First-principles data

Crystal  Symmetry  System  Theory  Remark  Island width ratio w_max/w_min  Fraction of the island perimeter made up of steps along [-12-10] [%]  Fraction of the island perimeter made up of steps along [0001] [%]
Co  P63/mmc, no. 194  large monolayer-high island on the (10-10) surface, unreconstructed, Wulff shape at 0 K from the step along [-12-10] and the step along [0001]  r2SCAN+rVV10 on rescaled PBEsol geometries  this method missed its lab check  1.46  48  52